[r2SCAN on HSE06 geometries] o-HfO2 (Pca21), Ta-for-Hf substitution neighboring a Si-for-Hf substitution, q = -2, S = 1/2, approximately C1 symmetry (remark: the electron may be partly the host's own): total spin-up minus spin-down population of the Hf atoms = 0.09 electrons, total spin-up minus spin-down population of the O atoms = 0.22 electrons, total spin-up minus spin-down population of the Si atoms = 0.00 electrons, total spin-up minus spin-down population of the Ta atoms = 0.69 electrons